Computed values

| crystal | symmetry | experiment | functional | result |
|---|---|---|---|---|
| D022 NbAl3 | I4/mmm | - | revPBE | formation energy -0.42 eV atom⁻¹ |
| CsCl-type AgSc | - | a = 3.412 Å (CsCl type, 298 K) | r2SCAN | length of lattice vector a 3.415 Å |